Calculated properties

K4NiPdTe4 [C2/m] by DFT (LDA) => volume 29.0 Å³/atom
In3Al2N5 (indium aluminum nitride) [#166], neutral In monovacancy (VIn) (site 1 of 2), 40-atom host supercell, chemical potentials taken from the elemental phases by DFT-r2SCAN => E_f 4.32 eV